[MGGAC] La3ScPd12 (P4/mmm): mean density of states in a window of roughly ±0.4 eV centred on E_F = 0.321 states/eV per atom
[HSE] NaGaGeS4 (I-4): unit-cell parameter a = 6.206 Å, unit-cell parameter c = 8.946 Å
[r²SCAN] SrPd2Zn (C2/m), neutral Zn_Pd, 36-atom supercell: mean radial displacement of the defect's first coordination shell (positive outward) = -0.045 Å, maximum displacement of a host atom from its unrelaxed position = 0.114 Å
[HSE] Hf4TiCN4 (I4/m), As_N, 1/16 substitution: substitutional energy = 4.92 eV
[r²SCAN] Ta8Au (001) (I4/mmm), thickness t = 3.4 Å: work function = 3.88 eV
[HISS] shandite Co3Sn2Se2, neutral Va_Co, 28-atom supercell: largest on-site spin moment = 1.800 Bohr magnetons
[N12] fluorite-type PtIn2 (311), thickness t = 3.8 Å (remark: doubtful: it includes the strain energy of another functional's geometry): surface energy = 0.99 J/m²
[vdW-DF2] W4MoO12 (I4/mmm), Ta_W, 1/8 substitution: mean density of states in a window of roughly ±0.4 eV centred on E_F = 0.368 states/eV per atom, spin polarisation in the vicinity of the Fermi level = -18.09 %, largest on-site spin moment = 0.858 Bohr magnetons
[HSE03] CaZrIr2 (110) (P4/mmm), thickness t = 4.5 Å (remark: doubtful: it includes the strain energy of another functional's geometry): surface energy = 1.42 J/m²
[GGA-PBEsol] Ti2Al3 (I4/mmm) (remark: without LO-TO splitting): top zone-centre optical mode = 291 1/cm
[HSE] Sc4ZnC2Bi (P-6m2): mean density of states in a window of roughly ±0.2 eV centred on E_F = 0.381 states/eV per atom
[r²SCAN] PtCuAl4 (C2/m), neutral Pt_Al (next to 1 Cu and 3 Pt), supercell size: 36 atoms, reference: pure elements (remark: doubtful): E_f = 0.84 eV
[PET-OMat-S (machine-learned potential)] V3W3Ge2 (R32): formation enthalpy = -0.16 eV per atom
[r2SCAN+rVV10] NaLi3PtO4 (Cm) (remark: doubtful: a missing or small moment may come from starting with too little spin, or none): calculated bandgap energy = 0.00 eV
[r2SCAN+rVV10] YMn2B2 (I4/mmm): mean density of states in a window of roughly ±0.4 eV centred on E_F = 0.452 states/eV per atom, spin polarisation in the vicinity of the Fermi level = -17.54 %, largest on-site spin moment = 2.198 Bohr magnetons
[HSE] Hf2WIrO8 (Cmmm), neutral Hf vacancy, 24-atom cell: calculated electronic gap between occupied and empty levels = 1.076 eV, net spin magnetization integrated over the cell = 2 Bohr magnetons, largest on-site spin moment = 0.898 Bohr magnetons
[r²SCAN] SnCdS2 (P-3m1): calculated density = 5.366 g/cm^3, mean NN distance = 2.801 Å, average distance from Cd to its 12 nearest neighbors = 3.259 Å
[r2SCAN+SOC] NdOs4P12 (Im-3), Fe substituting for Os, 1 in 8: mean density of states in a window of roughly ±0.4 eV centred on E_F = 0.433 states/eV per atom, net spin magnetization integrated over the cell = 6.226 Bohr magnetons, largest on-site spin moment = 2.800 Bohr magnetons, maximum magnitude of the site-projected orbital moment = 0.587 Bohr magnetons
[HISS] Ti2PSb (P63/mmc): mean density of states in a window of roughly ±0.4 eV centred on E_F = 0.302 states/eV per atom
[r²SCAN] YScGa2N4 (P2/m), neutral Va_Y, 32-atom supercell: calculated largest eigenvalue gap in the neighborhood of the Fermi level = 1.728 eV, calculated electronic gap between occupied and empty levels = 0.000 eV
[HSE12s] Zr2C (P-3m1): mean density of states in a window of roughly ±0.4 eV centred on E_F = 0.572 states/eV per atom
[DFT-LDA] AgZn2GaSe4 (Pm), Ge substituting for Ga, 1 in 4 (remark: doubtful: the moment doesn't fit the electron count, so bands are partly filled on this k-mesh): net spin magnetization integrated over the cell = 0.782 Bohr magnetons, largest on-site spin moment = 0.131 Bohr magnetons
[GGA-PBEsol] MgGa2Al2 (I4/mmm), neutral Al_Mg, supercell size: 45 atoms, reference: pure elements: E_f = 0.95 eV
[r²SCAN] Ta8Co15IrAl8 (F-43m): mean density of states in a window of roughly ±0.4 eV centred on E_F = 0.202 states/eV per atom, spin polarisation in the vicinity of the Fermi level = 98.53 %, largest on-site spin moment = 1.254 Bohr magnetons
[vdW-DF3-opt1] TaNb5Mo6 (001) (Immm), thickness t = 6.8 Å (remark: doubtful: it includes the strain energy of another functional's geometry): surface energy = 3.00 J/m²
[r²SCAN] MoCr4 (I4/m), neutral Va_Mo, Mo-rich environment, 25 atoms per supercell: E_f = 3.24 eV
[HSE] Hf8C2N3 (C2/m) (remark: doubtful: it includes the strain energy of another functional's geometry): formation enthalpy = -1.15 eV per atom
[HSE12] SmBi2O4Cl (P4/mmm): largest on-site spin moment = 4.968 Bohr magnetons
[r2SCAN+rVV10] CsTlZn2Sb2 (P-3m1), neutral Zn vacancy, 24-atom cell, from the pure elements: E_f = 1.44 eV
[r²SCAN] ε-Fe, Ge_Fe, 1/36 substitution: mean density of states in a window of roughly ±0.4 eV centred on E_F = 0.937 states/eV per atom, spin polarisation in the vicinity of the Fermi level = -68.79 %, net spin magnetization integrated over the cell = 96.85 Bohr magnetons, largest on-site spin moment = 2.914 Bohr magnetons
[r²SCAN] LiCdPSe4 (I-4), neutral Va_P, supercell size: 35 atoms, reference: pure elements: E_f = 2.85 eV
[GGA-PBEsol] SrPd2GaSn (P4/nmm): mean density of states in a window of roughly ±0.4 eV centred on E_F = 0.554 states/eV per atom